First-principles data

Calculations on RuO₂ (#136) (rutile-type structure, shear on (001) along [010], other stresses relaxed) with r²SCAN yield a bond distance r_Ru–O (bond with the largest elongation, shear strain 35%) of 2.085 angstrom, a bond distance r_Ru–O (bond with the largest elongation, shear strain 35.9%) of 2.075 angstrom, a bond distance r_Ru–O (bond with the largest elongation, shear strain 36.8%) of 2.056 angstrom and a bond distance r_Ru–O (bond with the largest elongation, shear strain 38.5%) of 2.028 angstrom.